crystal  symmetry  functional  remark  formation energy referenced to the Cm phases of MgCdZn₂S₄ and MgCdZn₂Te₄ [meV/atom]
MgCdZn2Te2S2  Cm  optPBE-vdW  -  55.40
Zn₂CdMgTe₃S  Cm  HSE06  doubtful: it includes the strain energy of another functional's geometry  42.74